{"compound": "an extra Cu atom in amorphous La2O3", "system": "mean over cells' lowest sites", "method": "r2SCAN+rVV10 on r2SCAN geometries", "remark": "not checked against measurements; a learned potential made the glass; a charge between them is left out, as it didn't stay on the guest", "transition level above valence band (+1/-1) [eV]": 2.85}
{"compound": "h-boron nitride", "space_group": "P6_3/mmc, #194", "system": "Cr at an interstitial site (Cr_i)", "method": "DD-RSH-CAM", "remark": "a lower state may be missing; less sure for a partly filled d or f shell; this method missed its lab check", "transition level above valence band (+2/+1) [eV]": 2.36, "transition level below conduction band (+2/+1) [eV]": 4.37, "transition level above valence band (+1/0) [eV]": 5.38, "transition level below conduction band (+1/0) [eV]": 1.35, "transition level above valence band (0/-1) [eV]": 6.20, "transition level below conduction band (0/-1) [eV]": 0.53}
{"compound": "Mo-substitutional In in freestanding ML 2H-MoTe2", "method": "r2SCAN+rVV10", "remark": "such values missed their lab check", "transition level above valence band (-1/-2) [eV]": 1.30, "transition level below conduction band (-1/-2) [eV]": -0.13, "transition level relative to the vacuum level (-1/-2) [eV]": -3.78}
{"compound": "β-silicon nitride", "system": "Ir on the Si site (Ir_Si)", "method": "G0W0@r2SCAN + r2SCAN relaxation energies", "remark": "spin-orbit coupling matters here, and is left out; less sure for a partly filled d or f shell; the host's gap may be too narrow; not converged with the cell's size; not checked against measurements", "transition level above valence band (+1/0) [eV]": 1.91}
{"compound": "bixbyite In2O3", "space_group": "Ia-3", "system": "interstitial Pd", "method": "HSE06", "remark": "a lower state may be missing; less sure for a partly filled d or f shell; the host's gap may be too narrow; this method missed its lab check", "transition level above valence band (+4/+3) [eV]": 0.57, "transition level below conduction band (+4/+3) [eV]": 2.03, "transition level above valence band (+3/+2) [eV]": 0.85, "transition level below conduction band (+3/+2) [eV]": 1.75, "transition level above valence band (+2/+1) [eV]": 1.79, "transition level below conduction band (+2/+1) [eV]": 0.82}
{"compound": "alpha-quartz SiO2", "space_group": "P3221", "system": "Nb on Si's site, net spin 0 μB at charge +1 and 1 μB at charge 0", "method": "HISS", "remark": "this method missed its lab check", "transition level above valence band (+1/0) [eV]": 5.24, "transition level below conduction band (+1/0) [eV]": 3.73}
{"compound": "hafnium oxide", "space_group": "Pca2_1, #29", "system": "W at an interstitial site (W_i)", "method": "r2SCAN with HSE06 band edges", "remark": "a lower state may be missing; spin-orbit coupling matters here, and is left out; less sure for a partly filled d or f shell; an unsure finite-size correction; the host's gap may be too narrow", "transition level above valence band (+6/+5) [eV]": 1.43, "transition level below conduction band (+6/+5) [eV]": 4.65, "transition level above valence band (+5/+4) [eV]": 1.99, "transition level below conduction band (+5/+4) [eV]": 4.09}
{"compound": "excess Co atom dissolved in methylated organosilicate (SiCOH), one –CH3 per Si", "system": "averaged over the lowest-energy site in each cell", "method": "HSE06 on r2SCAN geometries", "remark": "not checked against measurements; the glass is a bond-switching model", "transition level above valence band (+2/+1) [eV]": 1.97, "transition level above valence band (+1/0) [eV]": 4.27, "transition level above valence band (0/-1) [eV]": 5.20}
{"compound": "O at an interstitial site in amorphous In-Ga oxide (In:Ga = 1:5 at. ratio)", "system": "where, in charge state 0, a peroxide bond joins an O lying 1.95 and 1.98 Å from two Ga atoms to an O lying 1.92 Å from Ga and 2.58 Å from In", "method": "HSE06", "remark": "a learned potential made the glass; not checked against measurements, and a related check on crystals missed; one site in one model", "transition level above valence band (0/-2) [eV]": 1.58}
{"compound": "adatom of S on free-standing monolayer WS2 (2H) under 2% biaxial compression", "method": "r2SCAN+rVV10", "remark": "such values missed their lab check", "transition level above valence band (0/-1) [eV]": 2.32, "transition level below conduction band (0/-1) [eV]": -0.21, "transition level relative to the vacuum level (0/-1) [eV]": -3.55}
{"compound": "sapphire (alumina)", "system": "Rh on the Al site (Rh_Al), total magnetic moment 1 μB for q = -1 and 2 μB for q = -2", "method": "HSE06", "transition level above valence band (-1/-2) [eV]": 6.17, "transition level below conduction band (-1/-2) [eV]": 1.94}
{"compound": "zinc blende aluminum antimonide", "system": "B on the Sb site (B_Sb)", "method": "r2SCAN+rVV10 with HSE06 band edges + a hydrogenic model with r2SCAN's band mass", "remark": "spin-orbit coupling matters here, and is left out", "transition level above valence band (0/-1) [eV]": 0.06, "transition level below conduction band (0/-1) [eV]": 1.70, "transition level above valence band (-1/-2) [eV]": 0.22, "transition level below conduction band (-1/-2) [eV]": 1.54}